Calculated properties

A Zn atom (with a share of the trapped electrons; neighbours O at 2.02, 2.05 and 2.09 Å; nearest metal Ga at 2.38 Å; 1.51 Å from the defect) at an O vacancy (charge 0; the missing O was bonded to 1 In, 1 Ga and 2 Zn; nearest metals Zn at 1.5 Å, Ga at 2.0 Å, Zn at 2.3 Å, In at 2.9 Å and Ga at 3.3 Å) in non-crystalline InGaZnO<sub>4</sub> was studied in HSE06 ΔSCF on r²SCAN geometries (remark: not checked against measurements; a learned potential made the glass), where its core-level Zn 2p binding-energy shift (relative to its element's mean in the defect-free film) equals -0.05 eV.